Crystal, Space group, System, Functional, Remark, Result, measured
In₂STe₂, Cm, "neutral sulfur vacancy defect, 35-atom cell", r2SCAN+D4, -, calculated widest gap near the Fermi level 1.628 eV; calculated gap between filled and empty levels 1.628 eV, -
Pd₂AgZn intermetallic, P4/mmm, -, HSE, -, density of states within about 0.4 eV of the Fermi level 0.193 states/eV per atom, -
barium titanium tin oxide Ba₃Ti₂SnO₉, P-3m1, "neutral oxygen vacancy defect (next to 2 Ti), 30-atom cell", GGA-PBEsol, "doubtful: the moment doesn't fit the electron count, so bands are partly filled on this k-mesh", net spin moment of the cell 1.131 μB; largest spin moment on one atom 0.231 μB, -
yttrium aluminum nitride Y₆Al₂N, Fm-3m, "(111) facet, 16.4 Å film", PET-MAD-S 1.6 (machine-learned potential), -, surface energy 1.11 J/m², -
PtIn₅ intermetallic, P2₁/m, "(100) facet, 12.5 Å film", r2SCAN+SOC, doubtful: it includes the strain energy of another functional's geometry, surface energy 0.58 J/m², -
Mg₂TaPd₉ intermetallic, P4/mmm, "neutral palladium vacancy defect (site 3 of 4), 24-atom cell", HSE, -, density of states within about 0.4 eV of the Fermi level 0.380 states/eV per atom, -
juangodoyite C₂CuNa₂O₆, P2₁/c, -, GGA-PBEsol, -, calculated widest gap near the Fermi level 2.744 eV; calculated gap between filled and empty levels 0.672 eV, -
strontium gallium germanide Sr₂Ga₂Ge, C2/m, "(010) facet, 8.4 Å film", GGA-PBEsol, -, work function 3.38 eV, -
Mg3V2O8, Cmce, "Se substituting for O (site 1 of 3), 1 in 16", GGA-PBEsol, -, calculated widest gap near the Fermi level 1.732 eV; calculated gap between filled and empty levels 1.732 eV, "undoped Mg3V2O8 (Cmce): optical gap 3.85 eV (fundamental absorption boundary, optical absorption)"
YCo₂Zn intermetallic, R3m, -, r²SCAN, -, density of states within about 0.2 eV of the Fermi level 0.486 states/eV per atom; mean Fermi velocity 4.036 10⁵ m/s; spin polarisation near the Fermi level 14.12 %; largest spin moment on one atom 1.646 μB, -
Ge₂N₄Sn, Fd-3m, -, v2-sregTM, -, hole mass (harmonic mean over directions) 0.897 m_e, -
barium hafnium vanadium oxide Ba₃Hf₂VO₉, P-3m1, "neutral vanadium interstitial, 30-atom cell", LDA, doubtful, density of states within about 0.4 eV of the Fermi level 0.259 states/eV per atom, -
indium aluminum arsenide InAl₃As₄, P3m1, "(11-20) facet, 6.1 Å film", N12-SX, -, calculated smallest direct gap 1.621 eV, -
YCo₂Ga₂ intermetallic, I4/mmm, -, HSEsol, -, calculated band gap 0.00 eV, -
BaCu3O4, Cmmm, "V substituting for Cu (site 1 of 2), 1 in 12", r²SCAN, -, density of states within about 0.4 eV of the Fermi level 0.247 states/eV per atom; spin polarisation near the Fermi level -20.93 %; net spin moment of the cell 6.785 μB; largest spin moment on one atom 1.415 μB, -
tantalum niobium carbide Ta₅Nb₃C₈, P4/mmm, "hafnium incorporated on the tantalum sublattice (site 2 of 2), 1 in 10", r2SCAN+SOC, -, substitution energy -0.95 eV, -
Hf₃S₄Se₆Ti₂, Cm, "atomically thin sheet, 1 layer", mBEEF, -, electron affinity 5.59 eV, -
zirconium titanium nitride Zr₃Ti₂N₅, Immm, -, r²SCAN, -, volume 11.1 Å³ per atom, -
Y₃NbRu₄ intermetallic, P4/mmm, "(110) facet, 11.6 Å film", GGA-PBEsol, -, surface energy 1.77 J/m², -
AlAs₃Ga₃P, Pc, "mercury incorporated on the aluminum sublattice, 1 in 4", HSE, -, substitution energy 1.84 eV, -
palladium germanide Pd₂Ge₃, Pnma, "(001) facet, 9.5 Å film", optB88-vdW, -, density of states within about 0.2 eV of the Fermi level 0.345 states/eV per atom, -
Zr2VMnGe2, P-4m2, "Cu substituting for Mn, 1 in 4", r²SCAN, doubtful, lattice constant a 3.781 Å; lattice constant c 7.160 Å; mean distance from the doped site to its 8 nearest neighbours 2.661 Å; change in volume per atom -0.343 %, -
Pd2Te3Se, P21, "neutral Te interstitial, 24-atom cell", r2SCAN+rVV10, -, largest shift of a host atom 2.917 Å, -
Sr3In7Ga4, P-1, -, r²SCAN, -, lattice constant a 4.624 Å; lattice constant b 9.066 Å; lattice constant c 9.512 Å, -